| Crystal | Case | Functional | Remark | Result |
|---|---|---|---|---|
| dissociation of adsorbed cyclo[CH(O)CHCHCHCHCH] into cyclo[CCHCH(O)CHCHCH]* and H* on Ru(0001) | - | rev-vdW-DF2 | this method missed its lab check | forward barrier Ea,fwd, referenced to the adsorbed reactant 0.85 eV |
| Si2H6(ads) → 2 SiH3(ads) on Mo(110) with 10.7 preadsorbed Si atoms per nm² | 1.12 nm² surface supercell | r2SCAN+rVV10//rev-vdW-DF2 | the same calculation in rev-vdW-DF2 missed its lab check on clean surfaces' barriers | forward barrier Ea,fwd, referenced to the adsorbed reactant 0.65 eV; reverse Ea relative to isolated adsorbed products 2.18 eV; transition-state energy referenced to the vapor-phase reactant 0.25 eV |